Computed values

AgBr6K2Sb (Fm-3m), 3 GPa by r2SCAN meta-GGA → a-axis lattice constant 10.79 Å, density 4.157 g/cm^3, ⟨dNN⟩ 2.908 Å, shortest Ag nearest-neighbour distance 2.675 Å, distance from silver to the furthest atom in its first coordination sphere 2.675 Å, (V − V0)/V0 -8.710 %
ZrSnS4, sheet, +3% uniaxial strain in its plane, at right angles to a shortest lattice vector by PET-MAD-S 1.6+D3(BJ) (machine-learned potential) (remark: without LO-TO splitting) → ω_max(Γ) 347 cm-1
Cd3S4Se2Zn3 (P3m1), -2% (0001) biaxial strain by DFT (PBE) → hole effective mass mh* harmonically averaged over directions 0.394 mₑ, energy relative to the unstrained structure 6.807 meV per atom, avg. in-plane stress (+ = tension) -2.112 GPa
Co2Fe2N (P4/mmm) by r2SCAN meta-GGA → magnetic moment 1.8 μ_B/atom
hcp Cu (P63/mmc) by BLYP → θD from the mean sound velocity 309.0 K [observed: Cu (Fm-3m): Debye temperature = 340 K (approximate value)]
Fe10NdRe2 (Immm) by DFT (PBE) → mean atomic volume 13 Å3/atom
ordered InSe0.5S0.5, nanosheet by DFT (PBEsol) (remark: doubtful) → valence band maximum below the vacuum level 6.3 eV
AlFeP2S6, nanosheet, ε = +2.4% along the shortest lattice translation, zero transverse strain by DFT (PBEsol) → magnetic moment 0.3 μ_B/atom
CoNiPt2Si4 (Pm) by DFT-LDA (remark: doubtful: it includes the strain energy of another functional's geometry) → enthalpy of formation -0.7 eV/atom
GeRu2SiY2 (Pmn21), +1% strain applied along the [100] axis by DFT (PBE) → mean atomic volume 18 Å3/atom
H2SeSi (P4/mmm), at the lattice parameters of SiTeH2 by DFT (PBE) (remark: without LO-TO splitting) → ω_max(Γ) 1274 cm-1
LiMn2Se4 (Fd-3m) by rSCAN → electronic density of states near the Fermi level (within about 0.4 eV) 0.353 states/eV per atom, spin polarisation of the electronic states near the Fermi level 98.86 %, maximum atom-resolved spin moment 3.643 μ_B
Li2NbS6V (R-3) by SevenNet-l3i5 (machine-learned potential) (remark: without LO-TO splitting) → ω_max(Γ) 404 cm-1
CuRh2Se4 (Fd-3m), at 10 GPa by r2SCAN meta-GGA → electronic density of states near the Fermi level (within about 0.4 eV) 0.409 states/eV per atom
PbCdF4 (R-3m) by HSE06@PBE → calculated energy band gap 4.6 eV
GaP by DFT-LDA → Voigt-Reuss-Hill Poisson ratio ν_VRH 0.242, HV (empirical estimate) 8.428 GPa, polycrystalline longitudinal elastic wave velocity vl 6.210 km s⁻¹, polycrystalline shear wave velocity 3.622 km s⁻¹, θD from the mean sound velocity 443.2 K [observed: Poisson's ratio = 0.305 (298 K), Knoop hardness = 945 kgf/mm² (zincblende), longitudinal speed of sound = 6.32 km/s (298 K), transverse speed of sound = 3.75 km/s, Debye temperature = 450 K (zincblende, 0 K)]
O3SnZn (R32), 5 GPa by HSE06@PBE → calculated energy band gap 3.2 eV [observed: O3SnZn (phase not stated): band gap = 3.5 eV (1e+20 carriers per cm³)]
Ba2ZrTiO6 (P4mm) by SevenNet-0+D3(BJ) (machine-learned potential) → enthalpy of formation -3.3 eV/atom
HgO4Pb2Pd (P4/mmm) by SevenNet-0 (machine-learned potential) (remark: without LO-TO splitting) → ω_max(Γ) 561 cm-1
Mo2WS9 (P-3m1) by DFT (PBEsol) → electronic density of states near the Fermi level (within about 0.4 eV) 0.668 states/eV per atom
AuInS3 (C2/c) by DFT (PBEsol) → hole effective mass mh* harmonically averaged over directions 0.949 mₑ
PtS2 (P-3m1), +0.8% (0001) biaxial strain by PET-MAD-S 1.6+D3(BJ) (machine-learned potential) (remark: doubtful: it relaxed to a cell whose proportions differ from the given one's by over 8%) → minimum optical phonon frequency ω_min at the Γ point (imaginary modes negative) 302.8 cm-1
AgCl2Rb (P-3m1) by PW91 → mean atomic volume 28 Å3/atom
ordered Ti0.5Hf0.5 (Pmm2) by PET-OMAD-S (machine-learned potential) → enthalpy of formation 0.0 eV/atom